Calculated properties

Compound & System & Method & Remark & Result \\
\hline
R-stacked bilayer of trigonal prismatic WS$_2$ with the top-layer anions directly above the bottom-layer metal atoms & under +4% biaxial strain, stacking listed bottom to top, anions in uppercase & optB86b-vdW & not checked against measurements; sensitive to the choice of valence shells & interlayer distance between facing atomic planes 3.010 Å \\
bilayer α-In$_2$Se$_3$ with oppositely polarized layers (tetrahedral sides outward) in AbBcA BaCcB registry & under a normal load of 0.5 GPa, stacking sequence read from the bottom, uppercase = anion & optB86b-vdW & not checked against measurements; a layer's own planes slip at some shifts, so it may keep its form only by symmetry; sensitive to the choice of valence shells & interlayer distance between facing atomic planes 2.835 Å \\
AbC/AcB structure of antiparallel (AP) bilayer ZrSe$_2$ & under -4% biaxial strain, stacking listed bottom to top, anions in uppercase & r²SCAN+rVV10 & not checked against measurements & interlayer distance between facing atomic planes 3.158 Å; potential step (top vacuum minus bottom vacuum) 89.9 mV; rigid-layer shear mode frequency 13.3 cm-1; interlayer breathing frequency ω$_{LB}$ in the rigid-layer model 31.3 cm-1; site-averaged interlayer electrostatic potential difference φ$_{upper}$ − φ$_{lower}$ 77.1 mV; electron transfer between the layers (positive when the upper layer gains electrons) -2.18 ×10¹² cm⁻² \\
polar Ab Bc configuration of parallel bilayer BN & under -1% biaxial strain, stacking listed bottom to top, anions in uppercase & LDA & not checked against measurements & interlayer distance between facing atomic planes 3.224 Å; potential step (top vacuum minus bottom vacuum) 143.2 mV; rigid-layer shear mode frequency 36.7 cm-1; interlayer breathing frequency ω$_{LB}$ in the rigid-layer model 81.8 cm-1; site-averaged interlayer electrostatic potential difference φ$_{upper}$ − φ$_{lower}$ 139.3 mV \\
parallel-stacked bilayer PtSe$_2$ (AbC AbC) & bottom-up stacking notation, uppercase anions & rev-vdW-DF2 & not checked against measurements; sensitive to the choice of valence shells & interlayer distance between facing atomic planes 2.568 Å \\
R-stacked bilayer of trigonal prismatic WSe$_2$ with the top-layer anions directly above the bottom-layer metal atoms & under +2% biaxial strain, stacking listed bottom to top, anions in uppercase & optB86b-vdW & not checked against measurements; sensitive to the choice of valence shells & interlayer distance between facing atomic planes 3.164 Å \\
AbC/AcB structure of antiparallel (AP) bilayer HfSe$_2$ & under +4% biaxial strain, stacking listed bottom to top, anions in uppercase & r²SCAN+rVV10 & not checked against measurements & interlayer distance between facing atomic planes 3.198 Å; potential step (top vacuum minus bottom vacuum) 30.8 mV; rigid-layer shear mode frequency 11.8 cm-1; interlayer breathing frequency ω$_{LB}$ in the rigid-layer model 25.8 cm-1; site-averaged interlayer electrostatic potential difference φ$_{upper}$ − φ$_{lower}$ 24.2 mV; electron transfer between the layers (positive when the upper layer gains electrons) -0.71 ×10¹² cm⁻² \\